First-principles data

| Formula | Symmetry | Theory | Remark | Top optical phonon [cm⁻¹] |
|---|---|---|---|---|
| SrVO2 | R-3m | HSE06 | not the ground state; without LO-TO splitting | 458 |
| RaBi2O6 | P-31m | PBEsol | without LO-TO splitting | 553 |